Simulation summary

* W-Rh-Al compound W₂RhAl₅ (space group P4/mmm, tetragonal): r²SCAN lowest Γ-point phonon frequency excluding acoustic modes (imaginary reported as negative) 87.63 cm-1